MoVSe4 (Pmma) was studied in HSE06+D3(BJ), where its density of states within about 0.4 eV of the Fermi level equals 0.337 states/eV per atom.
The neutral Pd vacancy (next to 4 Fe and 8 Pd) in Fe2Pd7 (Fmmm) (27-atom cell) was studied in DFT (PBEsol), where its density of states within about 0.4 eV of the Fermi level equals 0.860 states/eV per atom, its spin polarisation near the Fermi level equals -39.88 %, its net spin moment of the cell equals 26.32 μB and its largest spin moment on one atom equals 3.301 μB.
Within r2SCAN meta-GGA, AuAg3In (R3m) is found to have a density of states within about 0.4 eV of the Fermi level of 0.303 states/eV per atom.
The neutral N vacancy (site 1 of 3) in Sc6N5 (C2/m) (33-atom cell) was studied in vdW-DF3-opt2, where its density of states within about 0.4 eV of the Fermi level equals 0.292 states/eV per atom.
Within r2SCAN meta-GGA, Y2Pt3AgGe4 (P-4m2) is found to have a density of states within about 0.4 eV of the Fermi level of 0.388 states/eV per atom.
Within r2SCAN meta-GGA, a Co atom occupying a Ge lattice site in hexagonal Fe3Ge (1 in 6) is found to have a density of states within about 0.4 eV of the Fermi level of 0.658 states/eV per atom, a spin polarisation near the Fermi level of -41.67 %, a net spin moment of the cell of 44.92 μB and a largest spin moment on one atom of 2.507 μB.
A neutral Fe-on-Co antisite in α′-CoFe (32-atom cell) was studied in WC, where its density of states within about 0.4 eV of the Fermi level equals 0.814 states/eV per atom, its spin polarisation near the Fermi level equals -60.30 %, its net spin moment of the cell equals 73 μB and its largest spin moment on one atom equals 2.806 μB.
Cu2Al3 (P-3m1) was studied in HSE06 hybrid DFT, where its density of states within about 0.4 eV of the Fermi level equals 0.210 states/eV per atom.
TiNb2Ga4 (I4/mmm) was studied in HISS, where its density of states within about 0.4 eV of the Fermi level equals 0.262 states/eV per atom.
Cu4Zn3 (R-3) was studied in WC, where its density of states within about 0.4 eV of the Fermi level equals 0.272 states/eV per atom.
Within rev-vdW-DF2, a Ga atom occupying a Sn lattice site (8-fold site) in Sr2AgSn5 (I4mm) (1 in 20) is found to have a density of states within about 0.4 eV of the Fermi level of 0.409 states/eV per atom.
Within BEEF-vdW, Ir substituting for Co in TaNbCo (Fmmm) (1 in 12) is found to have a density of states within about 0.4 eV of the Fermi level of 1.002 states/eV per atom.
Within DFT-LDA, a Fe atom occupying a Co lattice site in Co2PtPdSi2 (P4mm) (25% Fe) is found to have a density of states within about 0.4 eV of the Fermi level of 0.686 states/eV per atom, a spin polarisation near the Fermi level of -48.84 %, a net spin moment of the cell of 3.345 μB and a largest spin moment on one atom of 2.015 μB.
Within DFT (PBEsol), a Ru atom occupying a Cu lattice site (site 2 of 3) in Cu2C3S3 (P-1) (12.5% Ru) is found to have a density of states within about 0.4 eV of the Fermi level of 0.304 states/eV per atom.
Within r²SCAN-L, a neutral interstitial N atom in Pt2SnBi (P-6m2) (32-atom cell) is found to have a density of states within about 0.4 eV of the Fermi level of 0.419 states/eV per atom.
Ta2Co (I4/mcm) was studied in DFT (PBEsol), where its density of states within about 0.4 eV of the Fermi level equals 0.913 states/eV per atom.